DFT results

compound	system	functional	remark	result
clean TiN(100) surface	reaction C5H9O2* → C5H9O* + O* at a full inhibitor layer of pivalic acid (bound by tBuCOOH → C5H9O2* + ½ H2; 3.9 per nm²), 1.78 nm² supercell	optB88-vdW//r²SCAN+rVV10	r2SCAN+rVV10 missed its lab check on layers' densities and losses	activation barrier 1.91 eV
amorphous HfO2 with 6.7 OH per nm²	reaction C3H4F3S* → C3H3F3 + S* + H* at a full inhibitor layer of CF3C2H4SH (bound by CF3C2H4SH + OH* → C3H4SF3* + H2O; 3.3 per nm²), 1.19 nm² cell	ωB97M-V//r²SCAN+rVV10	r2SCAN+rVV10 missed its lab check on layers' densities and losses; one patch of a glass that a learned potential made	activation barrier 2.19 eV; reaction energy (to the adsorbed products) 1.35 eV; reaction energy (to the separated products) 2.05 eV; desorption energy of the gaseous product 0.70 eV
amorphous SiO<sub>2</sub> surface with an OH density of 4.1 nm⁻² and chemisorbed O-Mo(PhEt)(PhEt·H)* formed when Mo(PhEt)2 reacts at O-H* with H transferred to one ethylbenzene ligand	reaction Mo(PhEt)(PhEt·H)* + H2 → MoH(PhEt)(PhEt·H)* + H* (with that H on an atom that held the fragment, and then MoC16H22 leaves to the gas), 1.45 nm² supercell	HSE06-D3(BJ)//r²SCAN+rVV10	not checked against measurements; a lower path may exist; an approximate top, which may be no true saddle; one patch of a glass that a learned potential made; the precursor's own reaction is doubtful; the saddle covers only part of the step; the slab has a lower form	activation barrier (from the adsorbed state) 0.95 eV; transition-state energy (relative to the separated reactants) 0.85 eV
H-capped silicon (100)-(2×1) surface, one H on each atom of the dimers	reaction Si-H* + Hf(OiPr)4 → Si-Hf(OiPr)3* + iPrOH (Hf(OiPr)4 = tetraisopropoxohafnium), 2.36 nm² supercell	r²SCAN+rVV10	this method missed its lab check on barriers	activation barrier (from the adsorbed state) 1.10 eV; transition-state energy (relative to the separated reactants) 0.35 eV
bare Ru(0001)	reaction Cu(dmap)2 → Cu(dmap)* + dmap* (Cu(dmap)2 = bis(1-dimethylamino-2-propoxo)copper), 1.57 nm² cell	r²SCAN+rVV10	this method missed its lab check on barriers; a higher saddle may lie on the way; the adsorbed molecule has a nearly broken bond	activation barrier (from the adsorbed state) 1.21 eV
β-Si<sub>3</sub>N<sub>4</sub>(0001) surface terminated with 6.0 OH nm⁻² and 6.0 NH nm⁻²	reaction N-H* + Ru(C6H6)(chd) → N-Ru(C6H6)(chd·H)* (Ru(C6H6)(chd) = (benzene)(1,3-cyclohexadiene)ruthenium), 1.50 nm² supercell	optB88-vdW//r²SCAN+rVV10	r2SCAN+rVV10 missed its lab check on barriers; a higher saddle may lie on the way; a lower path may exist; a spin crossing wasn't calculated; other bonds change too; the saddle may be that of another motion; the slab has a lower form	activation barrier (from the adsorbed state) 3.12 eV; transition-state energy (relative to the separated reactants) 2.26 eV
bare W(110)	reaction CH3S* + H2 → MeSH + H* at a full inhibitor layer of methanethiol (bound by MeSH → CH3S* + ½ H2; 8.1 per nm²), 1.48 nm² cell	rev-vdW-DF2//r²SCAN+rVV10	r2SCAN+rVV10 missed its lab check on layers' densities and losses; a higher saddle may lie on the way	activation barrier (from the adsorbed state) 1.33 eV; transition-state energy (relative to the separated reactants) 1.27 eV